Computed values

Within r2SCAN meta-GGA, Sr2ScNbO6 [P4/mmm] is found to have an E_f of -3.39 eV per atom.
CaCo2Ge2 [I4/mmm] was studied in revPBE, where its DOS within ~0.2 eV of E_F equals 0.431 states/eV per atom.
LaY2LuO6 [P3m1] was studied in LAK, where its hole effective mass (harmonic mean over directions) equals 1.408 m_e.
Within PET-OMat-S (machine-learned potential), CrCuTe2 [P4/mmm] is found to have an E_f of 0.02 eV per atom.
Within GGA-PBE, GaBP2 [P-4m2] is found to have a theoretical density of 3.720 g cm⁻³, a mean nearest-neighbour (NN) spacing of 2.149 angstrom, a unit-cell edge length a of 3.510 angstrom, a lattice parameter c of 10.33 angstrom and an average distance from the B site to its 4 nearest neighbors of 2.063 angstrom.
Within GGA-PBE, Pb4C3Ge [Cm] is found to have a mean atomic volume of 21.2 A^3/atom.
CoHfF6 [Fm-3m] was studied in PET-OMat-S (machine-learned potential), where its mean atomic volume equals 16.6 A^3/atom.
In4SiO8 [C2/m] (external pressure of 4.5 GPa) was studied in r2SCAN meta-GGA, where its mean atomic volume equals 12.3 A^3/atom.
SrCa6Sn [P4/mmm] was studied in GGA-PBEsol, where its computed electronic band gap equals 0.00 eV.
GeSi7C8 [P3m1] (-0.75% uniaxial strain along [0001]) was studied in GGA-PBE, where its mean atomic volume equals 10.6 A^3/atom.
Ca2TiZrO6 [P4/mmm] (at 2 GPa) was studied in GGA-PBEsol (remark: doubtful), where its hole effective mass (harmonic mean over directions) equals 1.271 m_e.
A 2D sheet of ordered W0.5Mo0.5Te2 was studied in r2SCAN meta-GGA, where its computed electronic band gap equals 1.12 eV.